Calculated properties

gaseous Ti(SiCl3)Cl3⁺, doublet, rearranged, cation of: trichloro(trichlorosilyl)titanium by ωB97X-D3(BJ) -> interatomic distance d(Ti-Si) 3.254 Å, minimum internuclear distance r_min(Ti–Cl) 2.153 Å
gaseous Ti(SiH3)4 by PBE0-D3(BJ) (remark: a species has a lower, rearranged form) -> d(Ti-Si), centre to ligand 2.599 Å, IAO charge on the central Ti 1.00 e, atoms-in-molecules (AIM) charge of the central Ti atom 1.35 e